Calculated properties

Q: What does optB88-vdW give for a (100)-oriented surface of tetragonal AuCu₂Zn intermetallic (I4̄m2, tetragonal) (7.5 Å film)?
A: The work function φ is 4.85 eV.

Q: What does BEEF-vdW give for the (010) surface of CaLa2Ni4Ga2 (C2/m) (4.1 Å film)?
A: The work function φ is 3.07 eV.